DFT results

According to r²SCAN+rVV10, Ho2YbSe4 (Pnma) has a holmium 5d density of states at the Fermi energy per eV per holmium atom of 0.015, an ytterbium 5d density of states at the Fermi energy per eV per ytterbium atom of 0.011, an ytterbium 4f density of states at the Fermi energy per eV per ytterbium atom of 2.47 and a selenium 4p density of states at the Fermi energy per eV per selenium atom of 0.006.

According to r²SCAN shifted to the HSE06 gap, titanium niobium oxide (Cm, No. 8) has a direct absorption onset at α = 1 μm⁻¹ of 3.68 eV, a computed E_onset − Eg of 0.89 eV, a direct absorption onset at α = 10 μm⁻¹ of 4.18 eV, a direct absorption coefficient at 589 nm of 0.00 per μm and an ideal solar conversion efficiency of a 0.5 micron thick PV cell without phonon-assisted absorption of 0.8 %.

At the r2SCAN level, Pt3Rh2Ta3 (Immm, No. 71) shows a bulk modulus B0 of 263 GPa.

According to r2SCAN, Ni3IrGa (P21/c) has a spontaneous magnetization of 0.35 T and a Fermi-level spin polarization of -28 %.

According to r2SCAN, Ca3Ga9In2 (Immm, No. 71) has a formation enthalpy of -0.38 eV atom⁻¹.

According to r²SCAN+rVV10, Rb6O(AsO4)Cl (F-43m) has a DOS effective mass md* of the conduction band of 0.44 m₀, a 300 K effective density of conduction-band states NC of 7.4e+18 cm^-3, a splitting between the lowest and second-lowest conduction bands of 1.77 eV, a hole effective mass of 29 m₀, a hole density-of-states effective mass of 39 m₀ and an effective density of states for holes at T = 300 K of 6e+21 cm^-3.

According to r2SCAN, Cu3La3Si (C2/m, No. 12) has an average atomic basin volume of lanthanum from Bader analysis of 25.5 Å3, an average atomic basin volume of copper from Bader analysis of 22.2 Å3 and an average atomic basin volume of silicon from Bader analysis of 23.5 Å3.

According to r2SCAN, Zr5Sb3 (P63/mcm) has a distance between the nearest zirconium and antimony atoms of 2.89 Å and a Zr–Zr nearest-neighbor distance of 2.89 Å.